cubic CaF2, Pt hopping between interstitial positions, path: the lowest for long-range travel, charge 0 | DFT-PBEsol (remark: a rival form or path lies close; not checked against measurements) | volume of migration, defined as +∂Em/∂p -1.4 Å³ | lowest slope of migration energy vs. tensile biaxial strain in the (001) plane among hop orientations -11 meV/% | strain derivative of the migration barrier for biaxial strain in the (001) plane (tensile positive), maximum over orientations 23 meV/% | minimum strain derivative of the migration barrier over orientations, uniaxial stress along [110] (tensile strain positive) -36 meV/% | maximum strain derivative of the migration barrier over orientations, uniaxial stress along [110] (tensile strain positive) 47 meV/%